NaScZn4P4 (P2/m) | GGA-PBEsol | mean P-site bond distance (CN = 7) 2.577 Å